Calculated properties

| crystal | space group | theory | bulk elastic modulus [GPa] |
|---|---|---|---|
| HfMg | P4/nmm | r2SCAN meta-GGA | 65 |